DFT results

## the reaction Mo((CH3)3CN)2(N(CH3)2)2* → Mo((CH3)3CN)2(CH3NCH2)(N(CH3)2)* + H* on Mo(110) precovered with 4.6 NH per nm², 1.75 nm² cell
harmonic transition-state theory on rev-vdW-DF2 results
remark: this method missed its lab check on clean surfaces' barriers; may be too fast, as any rise to the separated fragments isn't counted
log10 k_f(200 °C) in s⁻¹: 10.1
log10 k_f(300 °C) in s⁻¹: 10.7
log10 k_f(400 °C) in s⁻¹: 11.1
log10 of the reactive sticking coefficient at 300 °C, neglecting site blocking by the layer: 0.0

## aqueous cleavage of the B-N bond of B(NH2)(OH)-NHB(NH2)2 (a cluster model of boron nitride) by HF2⁻, with 3 extra explicit water molecules and 1 M etchant, via an associative route
PBE0-D3(BJ)/SMD//B3LYP-D4 results
remark: this method missed its lab check
ΔG(separated reactants → reactant complex) at 25 °C: 20.4 kJ/mol
free energy of the B–F bond-forming transition state TS1 relative to the isolated reactants at 25 °C: 56.3 kJ/mol
Gibbs energy change from the separated reactants to the first intermediate (adduct) at 25 °C: 2.5 kJ/mol
relative free energy of the second transition structure (H transfer) at 25 °C, with the sum of the isolated reactants set to zero: 44.2 kJ/mol
ΔG(IM2) relative to isolated reactants (adduct, T = 25 °C): 44.2 kJ/mol
Gibbs free energy change for forming the third intermediate (adduct) from the isolated reactants at 25 °C: 28.0 kJ/mol

## N on O's site in amorphous In-Zn oxide (In:Zn = 1:2), at an O site originally bonded to Zn at 1.96 Å, In at 2.22 Å, In at 2.23 Å, In at 2.26 Å, Fermi level at the conduction band minimum, against ½N2 and ½O2
DD-PBE0 results
remark: a learned potential made the glass; not checked against measurements, and a related check on crystals missed; a single hole may be bound too weakly; one site in one model
formation energy at charge 0: 4.85 eV

## rutile TiO₂, Ruᵢ defect
DD-RSH-CAM results
d_NN(Ru–O) at q = +6: 1.81 Å
d_NN(Ru–O) at q = +5: 1.86 Å
d_NN(Ru–O) at q = +4: 1.87 Å
d_NN(Ru–O) at q = +3: 1.97 Å
d_NN(Ru–O) at q = +2: 1.99 Å
d_NN(Ru–O) at q = +1: 1.99 Å